Simulation summary

When Ni$_{3}$Ag$_{3}$Al$_{2}$ [Pmm2, #25] is calculated with r²SCAN, the DOS within ~0.4 eV of E$_{F}$ is 0.549 states/eV per atom.

We ran LDA on CaGa$_{3}$Al [I4mm, #107] and found that its DOS within ~0.4 eV of E$_{F}$ is 0.235 states/eV per atom.

We ran HSE on a substitutional S impurity at the C site in Fe$_{2}$CoGaC [P2/m, #10] (1-in-6 replacement) and found that its DOS within ~0.4 eV of E$_{F}$ is 0.250 states/eV per atom, its spin polarisation in the vicinity of the Fermi level is -6.21 %, its total spin magnetic moment of the cell is 41.34 μ_B and its largest atomic spin magnetic moment is 2.845 μ_B.

We ran GGA-PBEsol on the neutral N interstitial in ordered La$_{4}$Si$_{0.5}$Ge$_{2.5}$ [I$\bar{4}$, #82] (periodic cell with 28 atoms) (remark: doubtful: the average over energy may be far from the value at the Fermi level itself, and can even change the other way) and found that its DOS within ~0.4 eV of E$_{F}$ is 0.648 states/eV per atom.

When Pt$_{2}$Si$_{3}$ [P6$_{3}$/mmc, #194] is calculated with HSE12s, the DOS within ~0.4 eV of E$_{F}$ is 0.215 states/eV per atom.

We ran LDA on a neutral vacancy on the Sr sublattice (next to 12 Al and 4 Sr) in ordered Sr$_{0.75}$Ca$_{0.25}$Al$_{2}$ [P3m1, #156] (periodic cell with 36 atoms) and found that its DOS within ~0.4 eV of E$_{F}$ is 0.515 states/eV per atom.

We ran r²SCAN on Li substituting for Ge in orthorhombic Cu2GeSe3 [Imm2] (1 in 5) and found that its DOS within ~0.4 eV of E$_{F}$ is 0.371 states/eV per atom.

When TaWS2Te2 [P-6m2] is calculated with HSE12, the DOS within ~0.4 eV of E$_{F}$ is 0.496 states/eV per atom.

When YZr$_{3}$Al$_{8}$ [R3m, #160] is calculated with BLYP, the DOS within ~0.4 eV of E$_{F}$ is 0.418 states/eV per atom.

We ran r²SCAN on a substitutional Mo impurity at the Nb site in Nb$_{2}$WCo$_{9}$ [P4/mmm, #123] (1-in-8 replacement) and found that its DOS within ~0.4 eV of E$_{F}$ is 0.780 states/eV per atom.

We ran SCAN+rVV10 on a substitutional Bi impurity at the Sb site in Zr$_{6}$PtSb$_{2}$ [P31m, #157] (1-in-12 replacement) and found that its DOS within ~0.4 eV of E$_{F}$ is 0.687 states/eV per atom.

We ran optB88-vdW on a substitutional Re impurity at the Mo site in NbMoGe$_{4}$ [C2/m, #12] (1-in-6 replacement) and found that its DOS within ~0.4 eV of E$_{F}$ is 0.333 states/eV per atom.

We ran HSE on BaPtP$_{2}$ [P2/m, #10] and found that its DOS within ~0.4 eV of E$_{F}$ is 0.067 states/eV per atom.

When HfZrCN [I$\bar{4}$m2, #119] is calculated with GAM, the DOS within ~0.4 eV of E$_{F}$ is 0.242 states/eV per atom.

We ran HSE on a substitutional Pb impurity at the As site (9-fold site) in YRu$_{6}$As$_{4}$ [P$\bar{6}$m2, #187] (1-in-12 replacement) and found that its DOS within ~0.4 eV of E$_{F}$ is 0.353 states/eV per atom.

When a substitutional In impurity at the Fe site (next to 4 Fe and 4 Ge) in D03 Fe$_{3}$Ge (4.17% In doping) is calculated with GGA-PBEsol, the DOS within ~0.4 eV of E$_{F}$ is 0.849 states/eV per atom, the spin polarisation in the vicinity of the Fermi level is -10.80 % and the largest atomic spin magnetic moment is 2.558 μ_B.

We ran GGA-PBEsol on a substitutional S impurity at the O site (site 2 of 4) in InCuGa$_{2}$O$_{4}$ [P$\bar{1}$, #2] (1-in-16 replacement) (remark: doubtful: it relaxed to a cell whose proportions differ from the given one's by over 8%) and found that its DOS within ~0.4 eV of E$_{F}$ is 0.099 states/eV per atom.

We ran HSE06+D3(BJ) on a substitutional Cl impurity at the Se site in Hf$_{2}$TaS$_{4}$Se$_{2}$ [P$\bar{1}$, #2] (1-in-8 replacement) and found that its DOS within ~0.4 eV of E$_{F}$ is 0.198 states/eV per atom.

We ran HSE on MnBiO$_{4}$ [Cmmm, #65] and found that its DOS within ~0.4 eV of E$_{F}$ is 0.125 states/eV per atom, its spin polarisation in the vicinity of the Fermi level is 20.95 % and its largest atomic spin magnetic moment is 3.303 μ_B.

When Y3ZnAl2 [P-3m1] is calculated with LDA, the DOS within ~0.4 eV of E$_{F}$ is 0.587 states/eV per atom.

When a substitutional Te impurity at the P site (8-fold site) in Zr$_{3}$Pd$_{4}$P$_{4}$ [Immm, #71] (1-in-12 replacement) is calculated with HSE, the DOS within ~0.4 eV of E$_{F}$ is 0.289 states/eV per atom.

We ran r²SCAN on a neutral Au vacancy (site 2 of 3) in NiAu5Cu6 [Cmmm] (36-atom cell) and found that its DOS within ~0.4 eV of E$_{F}$ is 0.357 states/eV per atom.

We ran HSE on a substitutional Sb impurity at the Nb site (3-fold site) in LiBa$_{5}$Nb$_{4}$O$_{15}$ [R$\bar{3}$m, #166] (1-in-4 replacement) and found that its DOS within ~0.4 eV of E$_{F}$ is 0.145 states/eV per atom.

We ran r²SCAN on a neutral vacancy on the Zr sublattice (8-fold site) in Zr$_{5}$Sn$_{3}$C [P6$_{3}$/mcm, #193] (periodic cell with 36 atoms) (remark: doubtful: the average over energy may be far from the value at the Fermi level itself, and can even change the other way) and found that its DOS within ~0.4 eV of E$_{F}$ is 0.521 states/eV per atom.